Simulation summary

Task: estimate the PBEsol result for La on the Sr site in SrSc2O4 (strontium scandate) (Cmcm) (1 out of 6).
Answer: substitution energy -0.37 eV

Task: estimate the LDA result for a neutral Si-on-Ni antisite in ScRuNiSi2 (I-4m2) (25-atom cell).
Answer: density of states within about 0.4 eV of the Fermi level 0.526 states/eV per atom

Q: What does r²SCAN give for BaSr2Fe2SnO9 (P-3m1)?
A: The density is 6.199 g/cm³, the mean distance to the nearest neighbour is 2.107 Å, the lattice constant a is 5.583 Å, the lattice constant c is 6.816 Å, the mean distance from Sr to its 12 nearest neighbours is 2.784 Å and the mean distance from Ba to its 12 nearest neighbours is 2.799 Å.

Task: estimate the HSE06 result for IrBiTe (P213).
Answer: theoretical band gap 0.98 eV